Crystal, Case, Theory, Remark, Result
α-cristobalite SiO2(101) with 4.9 single silanols per nm², "reaction O-H* + SiMe3(NEt2) → O-SiMe2(NEt2)* + CH4 (first ligand exchange), 1.63 nm² cell", HSE06-D3(BJ)//r2SCAN+rVV10, r2SCAN+rVV10 missed its lab check on barriers, Ea (relative to the adsorbed state) 2.08 eV; transition-state energy relative to the separated reactants 1.08 eV; backward barrier from the adsorbed products 3.21 eV; overall energy barrier including desorption (largest rise from any state to a later one) 2.08 eV
"Si(100)-(2×1), with one H on each dimer atom", "reaction Si-H* + RuCpEt(CO)2 → Si-Ru(C5H5)(CO)2* + C2H6 (RuCpEt(CO)2 = dicarbonyl(cyclopentadienyl)(ethyl)ruthenium), 1.18 nm² cell", optB88-vdW//r2SCAN+rVV10, r2SCAN+rVV10 missed its lab check on barriers; a lower path may exist, activation energy Ea referenced to the adsorbed state 2.03 eV; transition-state energy relative to the separated reactants 1.35 eV
amorphous phase of Al2O3, "reaction Al-O + NH3 → Al-NH2 + H-O of one molecule with one Al-O bond, scission of a representative 1.82 Å bond, with 5 O around the attacked aluminum and 3 Al around the leaving oxygen, whose other bonds lie 118° and 132° from it", PBE0-D3(BJ) on r2SCAN+rVV10 geometries, "barely checked against measurements; a learned potential made the glass; other bonds change too; probably about 0.2 eV too low, to judge by coupled cluster on molecules; the search is unsure in glasses with a metal; includes the molecule's move from another atom, where it may react more easily; the attacked bond doesn't fully break", activation energy relative to the molecule's lowest-energy state next to the bond 0.78 eV
β-Si3N4(0001) with 6.0 NH2 and 6.0 NH per nm², "reaction N-H* + AlEt3 → N-AlEt2* + C2H6 (first ligand exchange), 1.50 nm² cell", r2SCAN+rVV10, this method missed its lab check on barriers, Ea (relative to the adsorbed state) 1.15 eV; transition-state energy relative to the separated reactants -0.48 eV; backward barrier from the adsorbed products 1.22 eV
"hydrogen-passivated (2×1) reconstruction of the silicon (001) surface, outside the reaction site", "reaction CH3* + H* → CH4(g) (recombinative desorption) at the two atoms of one dimer (Si-CH3 and Ge-H), 2.36 nm² surface cell", HSE06-D3(BJ)//r2SCAN+rVV10, r2SCAN+rVV10 missed its lab check on barriers; a higher saddle may lie on the way; other bonds change too; the surface rearranged as it relaxed, energy barrier 2.57 eV; backward barrier from the adsorbed products 1.17 eV
amorphous HfO2 with 6.7 OH per nm², "reaction C4H7O2* + H* → C3H8 + CO2* at a full inhibitor layer of butanoic acid (bound by nPrCOOH + OH* → C4H7O2* + H2O; 5.0 per nm²), 1.19 nm² cell", ωB97M-V//r2SCAN+rVV10, r2SCAN+rVV10 missed its lab check on layers' densities and losses; one patch of a glass that a learned potential made, energy barrier 3.32 eV
"Mo (110), bare", "reaction OctPO3H2 → C8H18O3P* + H* (by C-H scission; OctPO3H2 = octylphosphonic acid), 1.54 nm² supercell", optB88-vdW//r2SCAN+rVV10, r2SCAN+rVV10 missed its lab check on barriers; crowded by its periodic images, activation energy Ea referenced to the adsorbed state 0.84 eV
otherwise Cl-covered Ge(001)-2×1, "reaction H* + H* → H2(g) (recombinative desorption) at the two atoms of one dimer (Ge-H and Ge-H), 2.56 nm² cell", r2SCAN+rVV10, this method missed its lab check on barriers, energy barrier 2.15 eV; backward barrier from the adsorbed products 0.85 eV